[r2SCAN] TiVGeC (P-3m1): heat of formation = -0.7 eV/atom
[HSE06] monoclinic Li4Ca3Si2N6 (No. 12): calculated E_gap = 3.5 eV
[r2SCAN] SrCaMgTeO6 (Pc), (011) surface: surface energy = 1.4 J/m2
[r2SCAN] Fe5CoGa6 (P2/m): density ρ = 8.20 g cm⁻³, formation energy ΔE_cp relative to the most competing phases = 64 meV/atom, cohesive energy of the solid = 3.84 eV/atom, density of states at the Fermi level = 0.22 per eV per atom
[r2SCAN] monoclinic Sc2GeO5 (No. 15): density ρ = 4.04 g cm⁻³, formation energy ΔE_cp relative to the most competing phases = 44 meV/atom, cohesive energy of the solid = 6.34 eV/atom
[r2SCAN] triclinic Zr6ZnO(1-11) (No. 2): E_vac − E_F = 3.7 eV
[r2SCAN] ZnZr6N3 (P21/m), (20-1) surface: E_vac − E_F = 4.0 eV
[r2SCAN+rVV10] rhombohedral Sr7Nb6O21(0001) (No. 148): E_vac − E_F = 2.4 eV
[r2SCAN+rVV10] monoclinic Ag2HgGeTeSe3 (No. 8), neutral V_Te: ΔM_tot per vacancy = 0.00 μB
[r2SCAN] TaAl2 (Pnma): rigidity modulus = 96 GPa, Young modulus = 238 GPa
[the study of doping limits (r2SCAN+rVV10, against HSE06's band edges)] rhombohedral ordered Ga0.5Al0.5Sb (No. 160): E_C − E_F at the n-type doping limit = -0.25 eV, p-type pinning energy relative to the VBM = -0.70 eV
[r2SCAN] monoclinic Ac5Pt2O12 (No. 12): maximum local magnetic moment = 0.17 μB, saturation magnetic polarisation J_s = 0.04 T, magnitude of the spin polarization at the Fermi level = 76 %, E(lowest non-FM order) − E(FM) = 5 meV per magnetic atom
[r2SCAN+U] triclinic Y16BiMo15O48 (No. 2): K_0 = 181 GPa
[r2SCAN+rVV10] Ca2ZnBi2 (Cmc21): heat of formation = -0.8 eV/atom
[r2SCAN (on a learned potential's structures, which DFT didn't relax again where its forces were small, with any size correction from that potential's own relaxations)] rhombohedral Sr3Y(BO3)3 (No. 148), ion: H, by: interstitial, directions: 1: interstitial H migration barrier along the lowest-energy path = 0.48 eV
[RPBE] cubic ScNi4Sn(111) (No. 216) (remark: on the Sn side of (111), next to Ni and Sc): RPBE energy barrier for dissociative chemisorption of CO(g) = 1.03 eV, CO dissociation TS energy (RPBE) = 1.03 eV